{"formula": "ScAl5N6(10-10) slab", "sg": "P31m", "case": "thickness t = 4.8 Å", "xc": "HISS", "VBM depth below vacuum [eV]": 6.8}
{"formula": "Bi2Sb2S3Se3", "case": "tin dopant on an antimony site (6-fold site) in a sheet, 1/12 substitution", "xc": "DFT-LDA", "remark": "doubtful", "VBM depth below vacuum [eV]": 5.0}
{"formula": "rubidium difluoroiodate(100) slab", "sg": "Pca2_1", "case": "thickness t = 8.4 Å", "xc": "r²SCAN+rVV10", "VBM depth below vacuum [eV]": 6.6}
{"formula": "AgCuIn2Se4(100) slab", "sg": "I-42m", "case": "thickness t = 5.9 Å", "xc": "HLE16", "VBM depth below vacuum [eV]": 6.7}